DFT results

1. PbPa2O6(0001) surface [P-31m]: r2SCAN+rVV10 surface energy σ 0.38 J m⁻²
2. HfNi3Cu2 [R3m], (0001) surface, no spin: r2SCAN surface energy σ 2.13 J m⁻²
3. Hf3IrPtCuInSnSb(01-12) surface [P3m1]: r2SCAN (remark: may be polar) surface energy σ 1.82 J m⁻²
4. Nb2AuN(001) surface [Cmcm]: PBEsol surface energy σ 1.99 J m⁻²
5. K2(NO2)(NO3) [P21/m], (001) slab: r2SCAN surface energy σ 0.18 J m⁻²
6. chalcopyrite magnesium silicon nitride(110) surface: r2SCAN surface energy σ 2.26 J m⁻²
7. indium antimonide (InSb), (210) slab: r2SCAN+rVV10 surface energy σ 0.66 J m⁻²
8. Lu3CuSiS7(11-22) surface [P63]: r2SCAN (remark: perhaps lowered by a distortion) surface energy σ 0.71 J m⁻²
9. Ti2ZnO(10-11) surface [P63/mmc]: r2SCAN surface energy σ 1.46 J m⁻²
10. Pt5AlSi [P4/mmm], (112) surface: r2SCAN surface energy σ 1.79 J m⁻²
11. LiPd4(231) surface [I4/m]: r2SCAN surface energy σ 1.48 J m⁻²
12. ZrRuTe [F-43m], (110) surface: r2SCAN surface energy σ 1.40 J m⁻²
13. NbW2B(131) surface [Cmcm]: r2SCAN surface energy σ 3.57 J m⁻²
14. Zr4AlC3(10-10) surface [P63/mmc]: r2SCAN surface energy σ 1.91 J m⁻²
15. PtRuP8F24(111) surface [C2]: r2SCAN+rVV10 surface energy σ 0.07 J m⁻²
16. Au5Bi2Sb4(0001) surface [P-3m1]: r2SCAN+D4 surface energy σ 0.42 J m⁻²
17. Zr3TiO8(112) surface [I-42m]: r2SCAN surface energy σ 1.34 J m⁻²
18. ThZr2(11-21) surface [P6/mmm]: r2SCAN+rVV10 (remark: perhaps lowered by a distortion) surface energy σ 1.79 J m⁻²
19. SrY4Si3O13(11-20) surface [P63]: r2SCAN surface energy σ 1.34 J m⁻²
20. Ti2O3F2(001) surface [Cmmm]: r2SCAN (remark: may be polar) surface energy σ 1.84 J m⁻²
21. Pb10Ir6O27(10-11) surface [R3m]: r2SCAN surface energy σ 0.94 J m⁻²
22. Ni3IrAs3Se5(100) surface [P1]: r2SCAN surface energy σ 0.55 J m⁻²
23. MgGa2I8(010) surface [C2/m]: r2SCAN+rVV10 surface energy σ 0.10 J m⁻²
24. kyawthuite (bismuth antimonate) [C2/c], (100) slab: r2SCAN (remark: may be polar) surface energy σ 1.69 J m⁻²